Computed values

When ordered Cd0.5Hg0.25Zn0.25Se0.75S0.25 in Pmm2 (biaxially strained by +2.4% in the (001) plane) is calculated with r2SCAN, the strain energy per atom is 4.429 meV atom⁻¹ and the average in-plane normal stress (+ tensile, − compressive) is 1.094 GPa.